First-principles data

Crystal; Space group; Case; Theory; Remark; Result
otherwise H-terminated InN(0001); -; "reaction SiH2Cl2(g) + NH2* → NH(SiH2Cl)* + HCl(g) (exchange with a surface group; the two bonds swap partners) at a surface In atom, 3/4 ML H, with an H-terminated In neighbour, 1.30 nm² supercell"; r2SCAN+rVV10; the surface rearranged as it relaxed; "zero-point energy correction to the adsorption energy before reaction 0.01 eV; ZPE(separated products) − ZPE(separated reactants) -0.14 eV"
a-InGaZnO (In:Ga:Zn = 2:1:1); -; "O atom (of a hydroxyl; neighbours Ga at 1.89 Å (which has 4 O), Zn at 2.17 Å (5 O), In at 2.19 Å (5 O); H at 1.012 Å; 1.01 Å from the defect) at interstitial H (charge +1; as a hydroxyl; nearest metals Ga at 2.5 Å, In at 2.6 Å, In at 2.6 Å, Zn at 2.8 Å and In at 2.9 Å), smeared by 1 eV, energy axis anchored to the peak position measured for ZnO"; r2SCAN with half a core hole; "not checked against measurements; a learned potential made the glass"; "σ_peak (O K-edge absorption, 1st of 2 peaks) 1.35 Mb; σ_peak (O K-edge, 2nd of 2 peaks) 0.52 Mb"
gas-phase dissociative ionization e⁻ + Cr(CO)4(NCMe) → Cr(CO)4 + MeCN⁺ + 2 e⁻; -; NCMe: acetonitrile; r2SCAN-D4//ωB97X-D3(BJ); not checked against measurements; 0 K thermochemical limit for the reaction 13.20 eV
Be-substituted AlSb (F-43m, 3.12% Be occupancy on the Al site, 5.4×10²⁰ cm⁻³); -; periodic impurity array (q = 0), undoped r2SCAN+rVV10 latt. params., w/o SOC; TASK on r2SCAN geometries; the same calculation in HSE06 missed its lab check; "theoretical hole-induced band gap change in the pristine host (jellium model, equal carrier density) 0.019 eV; m*_opt (undoped host + jellium, same hole concentration) 0.410 m_e; unscreened intraband plasma energy ħω_p of the undoped host cell charged with an equal number of holes in jellium 1.34 eV"
protonolysis reaction Ta(NH₂)₃I₂(g) + NH₃(g) → Ta(NH₂)₄I(g) + HI(g); -; -; transition-state theory with Eckart tunneling on ωB97M-V//ωB97X-D3(BJ); this method missed its lab check on rates; "log₁₀ reaction probability per collision (100 °C, high-pressure limit) -9.0; log₁₀ reaction probability per collision (200 °C, high-pressure limit) -8.0; log₁₀ reaction probability per collision (300 °C, high-pressure limit) -7.4; log₁₀ reaction probability per collision (400 °C, high-pressure limit) -6.9"
interstitial H near the interface of HfSiO4 on Si(001); -; 0.2 Å into the amorphous HfSiO4 from interface 1, the upper (001) face of Si against HfSiO4, bonded to 1 Hf + 1 Si at charge +1, bonded to 1 Si at charge -1; r2SCAN; "one site in one model; one charge is only metastable; includes a wider rearrangement of the stack; its rebonding leaves an atom further out short of a bond; not converged with the cell's size; the same calculation in HSE06 missed its lab check"; (+1/0) charge transition level above the Si VBM 1.66 eV
amorphous Si₂N₂O with 1.7 × 10¹⁴ NH₂/cm², 3.4 × 10¹⁴ OH/cm² and 3.4 × 10¹⁴ NH/cm²; -; "etch step (*NH)(*O)Si(OH)2 + H2O(g) → (*O)Si(OH)3 + *NH2 (H2O breaking the Si-N back bond, with a neighbouring group of the surface as the proton's relay; once the site has reacted with 1 H2O), scission of the 1.71 Å bond at the Si with starting bonds Si-O 1.62, 1.63, 1.66 Å and Si-N 1.71 Å, in-plane cell area 1.18 nm²"; transition-state theory on RPBE//r2SCAN+rVV10; "r2SCAN+rVV10 missed its lab check on barriers; its edge-sharing tetrahedra may be unusually reactive; one patch of a glass that a learned potential made; one site of one small amorphous model; the surface is metastable, as it has a lower form"; "log₁₀[r(1 Torr, 250 °C)/s⁻¹] for reaction from the gas phase (r per free site) -18.2; log₁₀[r(1 Torr, 600 °C)/s⁻¹] for reaction from the gas phase (r per free site) -10.1; log10 of the rate constant in s⁻¹ for reaction from the adsorbed state at 25 °C -29.1; log10 of the rate constant in s⁻¹ for reaction from the adsorbed state at 250 °C -11.4; log10 of the rate constant in s⁻¹ for reaction from the adsorbed state at 600 °C -2.0"
gas-phase ligand exchange Ru(CH3)Cp(CO)2 + AlCl3 → RuCpCl(CO)2 + Al(CH3)Cl2; -; -; ωB97M-V//ωB97X-D3(BJ); "not checked against measurements; the saddle lies below the separated products"; ΔH‡(298 K) relative to separated reactants on the singlet surface 24.7 kJ/mol
Mg_5 cluster on clean Si-Co-Si-trilayer-terminated CoSi₂(111); -; adsorbed without reacting with the surface; r2SCAN+rVV10; "this method missed its lab check; a larger cell may hold a lower, longer shape"; heaped or upright form energy, taken relative to the flat-lying form 0.34 eV
quartz (SiO₂); P3₂21; S substituting for O neighboring F substituting for O, μ_tot(q = 0) = 1 μB, μ_tot(q = -1) = 0 μB, q = -1 in a metastable atomic configuration; r2SCAN; one charge is never the lowest (negative U); "mass-weighted displacement ΔQ between charge states 0 and -1 8.11 amu^½ Å; largest atom displacement on changing charge state, 0/-1 0.62 Å"
a-InGaZnO (In:Ga:Zn = 1:4:1); -; "O atom (of a hydroxyl; neighbours Ga at 1.87 Å (which has 4 O), In at 2.24 Å (6 O), Zn at 2.49 Å (4 O); H at 0.973 Å; 0.97 Å from the defect) at interstitial H (charge +1; as a hydroxyl; nearest metals Ga at 2.3 Å, Ga at 2.6 Å, In at 2.7 Å, Zn at 3.0 Å and Ga at 3.2 Å)"; r2SCAN with a full core hole; "such values missed their lab check; a learned potential made the glass"; "ΔE_onset (O K-edge XAS, relative to the same atom without the defect) 2.28 eV; shift in the center of gravity of the O K-edge absorption relative to the same atom without the defect 1.02 eV"
polar o-HfO₂ with 6.25% of the cations replaced by In and 1.56% of the O sites left vacant as compensation; -; Hf₃₀In₂O₆₃ SQS (one configuration), (001) film strained biaxially by +2%, collective polarization reversal with role reversal of polar and spacer layers; r2SCAN+rVV10; "not checked against measurements; the path passes a structure below both polar states"; switching barrier Eb 24.0 meV per formula unit
RuSi; Pm-3m; in shear on (112) along [11-1], other stresses relaxed; RPBE; "the same calculation in r2SCAN missed its lab check; in r2SCAN an instability sets in before the peak"; ideal shear strength (first maximum of the true stress) 16.6 GPa
reaction Ti(N(CH3)2)3(Cp)* → Ti(N(CH3)2)2(Cp)* + N(CH3)2* on Si-terminated C54-TiSi2(111) precovered with 2.8 (Cp) per nm²; -; surface cell area 1.82 nm²; harmonic transition-state theory on optB88-vdW//rev-vdW-DF2; "the same calculation in rev-vdW-DF2 missed its lab check on clean surfaces' barriers; may be too fast, as any rise to the separated fragments isn't counted"; "log10 kf(200 °C) in s⁻¹ -2.8; log10 kf(300 °C) in s⁻¹ -0.4; log10 kf(400 °C) in s⁻¹ 1.4; log10(reaction probability per collision from the gas) at 300 °C, site blocking by the layer ignored -10.5"
am-Ga₂O₃; -; "O atom (bonded to 3 Ga; 2.64 Å from the defect) at an O vacancy (charge 0; the missing O was bonded to 3 Ga; nearest metals Ga at 1.5 Å, Ga at 1.6 Å, Ga at 2.1 Å, Ga at 3.2 Å and Ga at 3.4 Å)"; LAK on r2SCAN geometries; "such values missed their lab check; a learned potential made the glass"; oxygen-17 quadrupolar coupling C_Q 6.79 MHz
clean Si0.25Ge0.75(001)-2×1; -; "band of the Si-Si stretch of SiH2 bonded to C and Si (mixed with the motion of the slab's own bonds; one mode per cell) at the reacting site after the step SiH3CH3(g) → SiH2CH3* + H* (at the two atoms of one dimer (bare Si and bare Si)), 2.5 nm² cell"; rev-vdW-DF2; the product may have lower forms; ω_harm 448 cm⁻¹
Ti₂CN; I4₁/amd; vacancy-assisted Fe migration, atomically ordered alloy, impurity substituting for titanium and paired with a vacant titanium site; RPBE on r2SCAN geometries; -; local magnetic moment on Fe in the transition state 1.64 Bohr magnetons
Al7BN8; Cm; interstitial Ni, an ordered alloy; DD-RSH-CAM; -; "nearest-neighbour distance dNN of Ni (neighbour: N), charge +2 1.92 Å; nearest-neighbour distance dNN of Ni (neighbour: B), charge +1 1.89 Å; nearest-neighbour distance dNN of Ni (neighbour: B), charge 0 1.85 Å; nearest-neighbour distance dNN of Ni (neighbour: B), charge -1 1.93 Å; nearest-neighbour distance dNN of Ni (neighbour: B), charge -2 1.99 Å"
a Ge vacancy near the interface of pseudomorphic Ge on Si(001); -; 2.2 Å into the Ge from interface 1, at a site bonded to 4 Ge; HSE06; "one site in one model; this method missed its lab check"; "(-1/-2) charge transition level above the Si VBM 1.26 eV; thermodynamic transition level (-1/-2), energy below the conduction band minimum of Si -0.13 eV"
rhombohedral TiBaO₃; R3m; Rh substituting for Ti; DD-RSH-CAM; "a charge may not be stable; the carriers may be the host's own; a further charge may be stable"; maximum stable charge state, q_max 3 e
reaction NiCp2(g) + CH3CH(CH3)OH(g) → Ni(s) + 2 CpH(g) + CH3C(CH3)O(g); -; -; rev-vdW-DF2; this method missed its lab check, putting depositions too far uphill; "reaction energy (electronic) -0.18 eV; ΔG at 200 °C with each gas at 1 bar -1.10 eV; ΔG at 300 °C with each gas at 1 bar -1.27 eV; ΔG at 400 °C with each gas at 1 bar -1.44 eV"
magnesium on the gallium site near the interface of a-SiO₂ on a-InGaZnO₄; -; in the amorphous InGaZnO₄, 2.7 Å away from interface 1; HSE06; "one site in one model; shallow levels aren't counted"; "stable charge state q at EF = EV (amorphous InGaZnO₄) 1 e; q(EF = E_CBM), a-InGaZnO₄ -1 e"
Hf-O bond cleavage in the Hf(OH)₃-OAl(OH)₂(H₂O) cluster model of doped or mixed HfO₂ by HCl in aqueous solution; -; explicit solvation by 3 extra waters, 1 molar etchant in preassociated form, direct channel, not via an adduct; ωB97M-V/SMD//B3LYP-D4; "this method missed its lab check; includes the metal's uptake of water; the metal may hold too few waters; forms with a further bridge, which can be much lower, were left out"; "ΔG of the reactant complex vs. separated reactants (25 °C) -103.6 kJ/mol; ΔG(separated reactants → TS, 25 °C) for concerted Hf–Cl formation and Hf–O cleavage -58.7 kJ/mol; product-complex free energy at 25 °C, referenced to the free reactants -99.1 kJ/mol"
(001)-oriented monoclinic HfO₂ on amorphous SiO₂; -; "O atom (bonded to 4 Hf at 2.08 to 2.20 Å; 2.7 Å from the defect's centre; 5.2 Å into the monoclinic HfO2 from the interface) at an O vacancy (charge -2; 5.9 Å into the monoclinic HfO2 from the interface) in a stack"; HSE06 ΔSCF; "atoms' shifts narrowly missed their lab check; one small model of the interface"; ΔEB(O 1s) relative to the average inside defect-free monoclinic HfO₂ -0.32 eV
AlNi; Pm3̄m; constant hydrostatic P = −2 GPa, tension ∥ [100], other σij relaxed, σ and ε referenced to the state under P alone; r2SCAN; -; "volume strain εV in tension at ε = 1% 0.2 %; volume strain εV in tension at ε = 2.5% 0.5 %; volume strain εV in tension at ε = 5% 1.0 %; volume strain εV in tension at ε = 7.5% 1.5 %; volume strain εV in tension at ε = 10% 1.9 %; volume strain εV in tension at ε = 12.5% 2.3 %"
Ge vacancy near the SiO₂/relaxed Si₀.₂₅Ge₀.₇₅(001) interface; -; 2.1 angstroms inside the Si₀.₂₅Ge₀.₇₅ from interface 2, at a site with 2 Ge and 2 Si bonds; HISS; "one site in one model; shallow levels aren't counted; the carrier is trapped on other atoms nearby"; "stable charge state at the VBM of Si₀.₂₅Ge₀.₇₅ 0.00 e; stable charge state at the CBM of Si₀.₂₅Ge₀.₇₅ -2 e"
loss of one H atom from adsorbed CH₃CH₂I to the Mo(110) surface, leaving CH₃CHI* and H*, at a C₆H₆ precoverage of 1.7 per nm²; -; surface cell area 1.75 nm²; harmonic transition-state theory on rev-vdW-DF2; "this method missed its lab check on clean surfaces' barriers; only an estimate, as no saddle converged; may be too fast, as any rise to the separated fragments isn't counted; a reactant or product has no intact minimum; further bonds break past the saddle"; "log10 kf(200 °C) in s⁻¹ 10.1; log10 kf(300 °C) in s⁻¹ 10.3; log10 kf(400 °C) in s⁻¹ 10.5"
a free-standing (010) film of 6 cation layers cut from polar orthorhombic (Pca21) Hf0.5Zr0.5O2; -; polar axis c, Hf and Zr in alternate planes, 1×2 cell, bare; r2SCAN+rVV10; "not checked against measurements; it may have no barrier to the lower form; only metastable"; absolute value of the vacuum-level discontinuity across the film 0.80 eV
surface reaction SiH₂I₂* → SiHI₂* + H* on silicon-terminated NbSi₂(101̄2) precovered with 7.8 CH₃O/nm²; -; surface cell area 1.53 nm²; harmonic transition-state theory on RPBE//rev-vdW-DF2; "the surface itself rearranges; includes a transfer of charge that depends on the cell, and is probably overstated; the barrier may be too high, as the path starts above the reactants' lowest state; the layer rearranges into a higher form than its reference, and a lower one may exist; the barrier may be too low, as DFT didn't follow the whole path"; log10 of the reverse rate coefficient in s⁻¹ per surface site at 300 °C, for unit coverages of the reacting species -0.5
antipolar orthorhombic HfO₂ (space group Pbca) in which aluminum and gadolinium substitute for 6.25% and 6.25% of the cations, respectively, and 3.12% of the oxygen sites are left empty to compensate; -; unstressed, disorder represented by a single Hf₂₈Al₂Gd₂O₆₂ quasirandom cell; r2SCAN+rVV10; "not checked against measurements; the polar phase is strongly distorted"; relative energy with respect to the ferroelectric Pca2_1 phase -13.0 meV per formula unit
(0001) face of beta-Si₃N₄ bearing 6.0 OH and 6.0 NH species per square nanometre; -; Zr atom (bonded to 4 Cl, and to O of the surface) of intact adsorbed ZrCl4, at a coverage of 0.67/nm²; r2SCAN on r2SCAN+rVV10 geometries; "the surface is metastable, as it has a lower form; a bond of the surface opens"; "ground-state q_Bader(Zr) 2.45 e; Bader charge of Zr with the core hole (hole charge included) 2.40 e; gain in QTAIM electron population of the adsorbate due to the core hole (exaggerates the charge transfer) 0.28"
SiOCN (amorphous, 11 at% H, model formula Si₄₀O₄₀N₁₈C₁₀H₁₄); -; reaction Si-O + H2S → Si-SH + H-O of one molecule with one Si-O bond, for cleavage of one typical 1.61 Å bond between the Si under attack (bound to 2 O, 1 N, 1 C) and the departing O (bound to 2 Si, bond angle 152°); r2SCAN on r2SCAN+rVV10 geometries; "the same calculation in r2SCAN+rVV10 missed its lab check on reaction energies; the glass is a bond-switching model; the attacked bond doesn't fully break"; E(product) − E(empty glass) − E(free molecule) 2.34 eV